DFT results

With B2GP-PLYP-D3(BJ)//ωB97X-D3(BJ), we obtain for the gas-phase dissociation Si(OH)2(OMe) → Si(OH)(OMe) + OH (remark: not checked against measurements) a bond dissociation energy at 0 K of 3.40 eV.